single Ni atom on freestanding h-BN monolayer with a 21.8° tilt grain boundary of pentagon-heptagon (5-7) pairs containing B-B bonds | RPBE on r²SCAN+rVV10 geometries (remark: not checked against measurements) | E$_{b}$(top→bottom) through the sheet, referenced to the landing site: 1.72 eV | E$_{b}$(bottom→top) through the sheet, referenced to the landing site: 1.09 eV
surface reaction CH$_{3}$CNHCH$_{3}$* → CH$_{3}$CNHCH$_{2}$* + H* on the Ni-terminated δ-Ni$_{2}$Si(100) surface (axes b < a < c) | optB88-vdW//rev-vdW-DF2 (remark: not checked against measurements) | ΔE$_{r}$ (each adsorbed species calculated separately): 0.26 eV
hcp-Ru Σ7 (0001) twist GB with Co at the boundary, 0.75 solutes per nm² of boundary | PBEsol (remark: the same calculation in r2SCAN missed its lab check) | segregation energy at the most stable site, relative to the most stable site in bulk Ru (negative = bound): -0.19 eV
the gas-phase dissociative ionization e⁻ + CH2C≡CH → CHCCH⁺ + H + 2 e⁻, parent molecule: propargyl radical | PBE0-D3(BJ)//ωB97X-D3(BJ) (remark: not checked against measurements) | thermochemical threshold at 0 K: 13.08 eV
gas-phase reaction of RhCl(PF₃)₂ with CH₃OH giving the oxidative-addition product RhH(CH₃O)Cl(PF₃)₂ | ωB97X-D3(BJ) (remark: a species has a lower, rearranged form) | Hirshfeld partial charge on Rh in the reaction product: 0.28 e
a-HfO$_{2}$ (6.7 OH/nm²), reacted SOCl2 (split into ClO2S (with O from the slab, on Hf) and Cl (on Hf)), adsorbed at an areal density of 0.84/nm² | r²SCAN on r²SCAN+rVV10 geometries (remark: one small patch, and a learned potential made the glass; other products may be lower) | vacuum level with the adsorbate relative to that of the adsorbate-free surface: 0.80 eV
free-standing 2H-WSe$_{2}$ monolayer with one W atom replaced by vanadium and one H atom adsorbed beside it | r²SCAN+rVV10 (remark: the same atoms are lower as another defect; such values missed their lab check) | charge-state transition level (0/1-) referenced to the VBM: 1.42 eV | charge-state transition level (0/1-) under the CBM: 0.28 eV | position of the 0/-1 defect transition level relative to E$_{vac}$: -3.93 eV
a-InGaZnO$_{4}$ at a low density of 4.75 g/cm³, In atom (neighbours O at 2.09, 2.14 and 2.31 Å; nearest metal Ga at 3.15 Å; 3.17 Å from the defect) with the most spin in its sphere at an O vacancy holding one H (charge 0; as H on metal; the missing O was bonded to 2 In and 1 Ga; nearest metals Ga at 1.6 Å, In at 2.3 Å, In at 3.2 Å, Ga at 3.3 Å and In at 3.6 Å) | LAK on r²SCAN geometries (remark: not checked against measurements; a learned potential made the glass; the isotropic part lacks core polarization; this form is never the stable one in HSE06) | isotropic hyperfine constant A$_{iso}$ of ¹¹⁵In: 7918 MHz | ¹¹⁵In A-tensor principal value (smallest by absolute value): 7845 MHz | middle eigenvalue of the In-115 hyperfine matrix (ordered by magnitude): 7846 MHz | principal value of A(¹¹⁵In) with the largest magnitude: 8063 MHz
gallium(III) nitride, aluminum–nitrogen defect pair (Al$_{Ga}$–N$_{i}$), defect charge -1, C1 point symmetry | PBEsol at r²SCAN's lattice | N-N bond distance at the defect site: 1.475 Å | mean separation of the defect's aluminum atom from 4 neighbouring nitrogen atoms: 1.910 Å
unsupported 12-cation-layer (001) slab cleaved from ferroelectric o-ZrO$_{2}$ (Pca21), polar c axis, 27 Å² surface cell with 2 H$_{2}$O adsorbed per face and 1 H⁺ moved from the P+ face to the P− face | PBEsol on r²SCAN+rVV10 geometries (remark: not checked against measurements; sensitive to the arrangement of H) | vacuum level on the side the polarization points toward minus that on the opposite side: 0.79 eV
gaseous ReOF4, name: tetrafluorooxorhenium | ωB97M-V//ωB97X-D3(BJ) | ΔE for cation relaxation from the neutral equilibrium structure: -0.42 eV | change in anion energy upon geometry optimization from the neutral structure: -0.41 eV
gaseous Rh(CO)3(NO), name: tricarbonyl(nitrosyl)rhodium | binary-encounter-Bethe (BEB) theory on Hartree-Fock orbitals with an ωB97M-V threshold (remark: not checked against measurements; its ionization threshold is unsure; Hartree-Fock's electronic state may differ from DFT's) | peak electron-impact TICS: 15.2 Å² | incident electron energy at maximum ionization cross section: 94 eV
gaseous SeCl(NH2)⁻, doublet, in loosely held pieces, anion of: amidochloroselenium | ωB97X-D3(BJ) | Hirshfeld charge on Se: -0.20 e | Hirshfeld charge on Cl: -0.79 e | Hirshfeld spin population on the Se atom: 0.65 | Hirshfeld spin population on the Cl atom: 0.00
tetragonal (P42/nmc) Hf0.5Zr0.5O2 with Y on 6.25% of the cation sites, Gd on 6.25% of the cation sites and compensating vacancies on 3.12% of the O sites, stress-free, one quasi-random Hf14Zr14Y2Gd2O62 cell | r²SCAN+rVV10 (remark: the tetragonal cell is distorted, and is tetragonal only on average; nearer to cubic than to tetragonal) | effective coordination number of Gd: 7.1 | mean bond distance of Gd to its bonded neighbours: 2.344 Å | effective coordination number of O: 3.5 | mean bond distance of O to its bonded neighbours: 2.167 Å
sinoite (disilicon dinitride oxide), boron–hydrogen defect pair (B$_{Si}$–H$_{i}$), charge -1, spin 1/2, about C1 symmetry, nucleus: H with 2 O at 2.29 to 2.49 Å and 2 N at 2.59 to 2.63 Å, part of the defect and with the most spin | r²SCAN on HSE06 geometries (remark: this charge is never the stable one) | isotropic component of the ¹H hyperfine tensor: 1404 MHz | ¹H anisotropic hyperfine constant b (A∥ = a + 2b): -1.64 MHz | Voronoi spin population of the atom: 0.834 electrons
clean Pt(111) surface, reaction Ru(dmbd)(CO)3 → Ru(dmbd)(CO)2* + CO* (Ru(dmbd)(CO)3 = tricarbonyl(2,3-dimethylbutadiene)ruthenium), 1.07 nm² periodic slab, gas held at 10 Pa | transition-state theory on optB88-vdW//r²SCAN+rVV10 (remark: r2SCAN+rVV10 missed its lab check on sticking probabilities; its electronic state is in doubt; the adsorbed molecule has a nearly broken bond) | Arrhenius E$_{a}$ of the reaction from the adsorbed state at 250 °C: 0.17 eV | log10(k/s⁻¹) from the adsorbed state at 250 °C: 11.3